Calculated properties

formula & case & method & remark & newly formed Ru-Si bond length in the product [Å] & newly formed O-Si bond length in the product [Å] \\
\hline
H/Si(100)-(2×1) at one H per dimer atom & reaction RuO4 → RuO3* + O* (with further changes of bonds, opening one of the surface's Si-Si bonds, with one of its O inserted into a bond of the surface), A = 1.18 nm² per cell & r2SCAN+rVV10 & other bonds change too; the path was followed in a higher electronic state & 2.41 & 1.62 \\